DFT results

L21 HoAu₂In | r²SCAN | modulus of rigidity (G) 24.3 GPa | Young's modulus E 67.8 GPa | Poisson's ratio (μ) 0.39 | ρ 13.5 g/cm³ | modulus of hydrostatic compression 106 GPa | universal anisotropy 1.6
FePd₃Au₂ in #65 | r²SCAN | DOS at E_F with SOC 0.43 per eV per atom
CaSc₃Pt₈ in #160 | r²SCAN | imaginary part of the interband dielectric function at 3 eV 15 | imaginary part of the interband dielectric function at 5 eV 6.2
V₄GaAl in #123 | r²SCAN | colour parameter L* 78 | colour parameter a* -2 | color parameter b* -2 | chroma in the CIE L*a*b* colour space 3